First-principles data

formula	symmetry	method	remark	single-crystal elastic constant C44 [GPa]	Poisson's ratio νH in the Hill approximation	longitudinal wave speed cL in a polycrystal [km/s]	transverse acoustic velocity vT in polycrystalline form [km/s]	Debye characteristic temperature from elastic data [K]
YTaO4	I4_1md	SevenNet-0 (machine-learned potential)	-	67.59	0.340	6.086	3.000	420.4
Ta4VGe3	I4/mcm	PET-OMAD-S (machine-learned potential)	-	78.78	0.282	5.000	2.757	365.9
Mg5Zr4	I4/mmm	EAM (force field)	-	53.10	0.345	5.362	2.607	311.6
Tl2HgSnTe4	I-42m	PBEsol	-	15.44	0.275	2.337	1.302	137.1
Sc4Pt2AgZn	R-3m	SevenNet-0 (machine-learned potential)	-	20.63	0.407	3.969	1.569	199.2
CeHg3	P63/mmc	MACE-MPA-0 (machine-learned potential)	-	13.49	0.340	2.319	1.141	129.3
Ti6In2O	P-3m1	MACE-MPA-0 (machine-learned potential)	doubtful: the cell is unstable against strain in DFT	61.07	0.299	5.779	3.092	405.0
Ti2WCu	P4/mmm	PET-OMAD-S (machine-learned potential)	-	47.76	0.364	4.657	2.156	294.4